First-principles data

We ran r²SCAN on the (110) surface of ScAgCuIn (space group F-43m) (11.5 Å film) and found that its electronic density of states near the Fermi level (within about 0.2 eV) is 0.508 states/eV per atom. When the V<sub>Ni</sub><sup>0</sup> defect (site 5 of 7) in orthorhombic CuNi<sub>14</sub>Pt (space group Amm2, orthorhombic) (48-atom cell, from the pure elements) is calculated with r²SCAN, the formation energy E<sub>f</sub> is 1.68 eV. When the Hg<sub>Te</sub><sup>0</sup> defect (next to 2 Cd and 2 Hg) in orthorhombic HgCd<sub>2</sub>BeTe<sub>4</sub> (space group Pmm2, orthorhombic) (32-atom cell, from the pure elements) is calculated with r²SCAN, the formation energy E<sub>f</sub> is 1.67 eV. When the (100) surface of Ba2AgO4 (space group I4/mmm) (10.3 Å film) is calculated with DFT-LDA, the electronic density of states near the Fermi level (within about 0.2 eV) is 0.776 states/eV per atom. When vanadium on the Sn site in ilmenite SnCdO<sub>3</sub> (1 in 8) is calculated with HSE (remark: doubtful: it includes the strain energy of another functional's geometry), the ΔE<sub>sub</sub> is -2.41 eV. When hexagonal GaZr<sub>3</sub>Hf<sub>3</sub>Sb<sub>2</sub> (space group P-62m, hexagonal) is calculated with vdW-DF2, the electronic density of states near the Fermi level (within about 0.4 eV) is 0.487 states/eV per atom. We ran HSE on the (110) surface of CaTiF6 (space group Fm-3m) (11.6 Å film) and found that its surface energy γ is 0.53 J m-2. We ran DFT-LDA on the v<sub>V</sub><sup>0</sup> defect in tetragonal VMgGe (space group P4/nmm, tetragonal) (24-atom cell) and found that its electronic density of states near the Fermi level (within about 0.4 eV) is 0.655 states/eV per atom. We ran r²SCAN+SOC on the Hf<sub>Ti</sub> defect (site 2 of 4) in tetragonal AlCu<sub>3</sub>Ti<sub>4</sub> (space group P4mm, tetragonal) (1 in 16) (remark: doubtful: it includes the strain energy of another functional's geometry) and found that its ΔE<sub>sub</sub> is 0.10 eV. We ran GGA-PBEsol on the (010) surface of NiWO4 (space group P21/c) (7.0 Å film) and found that its surface energy γ is 0.88 J m-2. We ran GGA-PBEsol on a (001)-oriented monoclinic Ru<sub>2</sub>Si surface (space group C2/m, monoclinic) (21.7 Å film) and found that its electronic density of states near the Fermi level (within about 0.2 eV) is 0.698 states/eV per atom. When monoclinic MnTe<sub>2</sub>S<sub>6</sub> (space group C2/m, monoclinic) is calculated with r²SCAN+rVV10, the unit-cell edge length a is 11.76 Å, the cell parameter along the b axis is 3.620 Å, the cell length c is 10.65 Å, the D<sub>calc</sub> is 4.038 g/cm3, the mean nearest-neighbour distance is 2.434 Å and the cell angle beta (conventional cell) is 114.3 degrees. When a free-standing 2D crystal of triclinic CuAsO<sub>2</sub> (space group P-1, triclinic) (1 layer) is calculated with LDA+U, the VBM depth below vacuum is 5.14 eV. We ran vdW-DF-cx on the V<sub>Mn</sub><sup>0</sup> defect in rhombohedral FeCr<sub>3</sub>Mn<sub>2</sub>O<sub>8</sub> (space group R-3m, rhombohedral) (28-atom cell) (remark: doubtful: the run may have ended in a false, metastable or unconverged electronic or spin state) and found that its calculated largest energy gap near the Fermi level is 0.420 eV and its calculated energy gap between occupied and unoccupied states is 0.000 eV. We ran r²SCAN+rVV10 on the Ni<sub>V</sub> defect in monoclinic VTiCl<sub>6</sub> (space group C2/m, monoclinic) (1 in 4) and found that its unit-cell edge length a is 6.115 Å, its cell parameter along the b axis is 10.59 Å, its cell length c is 5.862 Å, its average nearest-neighbor distance at the 6-coordinate dopant site is 2.382 Å and its ΔV/V (per-atom volumes) is -0.480 %. When Al substituting for Ga (4-fold site) in Ba2Au4ZnGa3 (space group C222) (1 in 9) is calculated with r²SCAN+rVV10, the ΔE<sub>sub</sub> is 0.01 eV. When the As<sub>Bi</sub> defect in cubic Bi<sub>4</sub>Ge<sub>3</sub>O<sub>12</sub> (space group I-43d, cubic) (1 in 8) is calculated with PBEsol+D3(BJ) (remark: doubtful: it includes the strain energy of another functional's geometry), the ΔE<sub>sub</sub> is 1.19 eV. When the S<sub>i</sub><sup>0</sup> defect in tetragonal In<sub>5</sub>S<sub>8</sub> (space group I-4m2, tetragonal) (26-atom cell) is calculated with r²SCAN+D3(BJ)-ATM+SOC, the electronic density of states near the Fermi level (within about 0.4 eV) is 0.042 states/eV per atom. We ran HSE on a (100)-oriented orthorhombic HgCd<sub>4</sub>S<sub>5</sub> surface (space group Imm2, orthorhombic) (8.3 Å film) and found that its mean nearest-neighbour distance is 2.487 Å, its geometric slab thickness excluding atomic radii is 6.652 Å and its closest atom–atom distance is 2.466 Å. When a (110)-oriented orthorhombic CdAg<sub>2</sub>GeSe<sub>2</sub>Te<sub>2</sub> surface (space group Fmm2, orthorhombic) (6.1 Å film) is calculated with GGA-PBEsol, the calculated band gap is 0.96 eV. We ran r²SCAN+D3(BJ) on trigonal Nb<sub>6</sub>Si<sub>3</sub>S<sub>3</sub>TeSe<sub>2</sub> (space group P31m, trigonal) and found that its calculated band gap is 0.00 eV. We ran PBEsol+SOC on a (110)-oriented tetragonal CoRh<sub>2</sub>Ru surface (space group P4/mmm, tetragonal) (3.7 Å film) and found that its electronic density of states near the Fermi level (within about 0.2 eV) is 1.545 states/eV per atom, its largest atomic spin magnetic moment is 1.845 Bohr magnetons and its maximum on-site orbital magnetic moment (absolute value) is 0.129 Bohr magnetons. We ran GGA-PBEsol on the Cr<sub>Au</sub> defect in L12 CuAu<sub>3</sub> (16.7% Cr) and found that its electronic density of states near the Fermi level (within about 0.4 eV) is 0.359 states/eV per atom, its spin polarization P close to the Fermi level is 4.96 %, its net spin magnetic moment per cell is 4.357 Bohr magnetons and its largest atomic spin magnetic moment is 3.721 Bohr magnetons. When CaNiCu4 (space group P-6m2) is calculated with PET-OMat-S (machine-learned potential), the bulk elastic modulus is 101 GPa. When the S<sub>B</sub> defect (7-fold site) in α-B (8.33% S) is calculated with r²SCAN+SOC, the calculated largest energy gap near the Fermi level is 0.367 eV and the calculated energy gap between occupied and unoccupied states is 0.000 eV. Experimentally, undoped B (phase not stated) has a band gap of 1.55 eV (298 K). We ran HSE06+D3(BJ) on a sheet of Nb2RhS6 (space group C2/m) (1 layer) (remark: doubtful) and found that its work function φ is 6.30 eV. We ran GGA-PBEsol on Hf substituting for Zr (9-fold site) in Zr2Ni2Si3 (space group P21/m) (1 in 8) and found that its ΔE<sub>sub</sub> is 0.41 eV. When Zr substituting for Pb in PbO2 (space group Pnma) (1 in 8) is calculated with r²SCAN (remark: doubtful: the average over energy may be far from the value at the Fermi level itself, and can even change the other way), the electronic density of states near the Fermi level (within about 0.4 eV) is 0.241 states/eV per atom. When the B<sub>N</sub> defect in orthorhombic ZrHf<sub>2</sub>N (space group Cmmm, orthorhombic) (1 in 9) is calculated with r²SCAN, the electronic density of states near the Fermi level (within about 0.4 eV) is 0.557 states/eV per atom. When Sc4RhPt2Pd (space group R-3m) is calculated with r²SCAN+SOC, the electronic density of states near the Fermi level (within about 0.4 eV) is 0.557 states/eV per atom. When the P<sub>B</sub> defect in orthorhombic RuB<sub>2</sub> (1 in 16) is calculated with HSE, the electronic density of states near the Fermi level (within about 0.4 eV) is 0.190 states/eV per atom. When Ag3Cu2 (space group P4/mmm) is calculated with PET-OMat-S (machine-learned potential), the c<sub>44</sub> is 46.81 GPa, the Poisson's ratio ν<sub>H</sub> in the Hill approximation is 0.390, the isotropic aggregate V<sub>P</sub> is 3.721 km/s, the shear sound speed (polycrystalline) is 1.581 km/s and the Debye temperature from elastic constants is 213.8 K.